[r2SCAN ΔSCF] low-density a-InGaZnO4 model with ρ = 5.53 g·cm⁻³, In atom (neighbours O at 2.04, 2.09, 2.29 and 2.44 Å; H at 1.72 Å; nearest metal Zn at 3.12 Å; 1.72 Å from the defect) at an O vacancy holding two H (charge 0; as two H on metals; the missing O was bonded to 2 In and 1 Zn; nearest metals In at 2.0 Å, Zn at 2.1 Å, In at 2.1 Å, Zn at 3.6 Å and Zn at 3.6 Å) (remark: not checked against measurements; a learned potential made the glass): In 3d BE shift vs. mean In BE of the defect-free film = -0.20 eV
[PBE0-D3(BJ)] the gas-phase reaction Hf(MeCp)(OEt)3 → Hf(MeCp)(OEt)2 + OEt (remark: not checked against measurements): ΔH_diss(298 K) of the bond = 444.7 kJ mol⁻¹, reaction entropy ΔS_r (298 K, 1 bar) = 199 J/(mol K)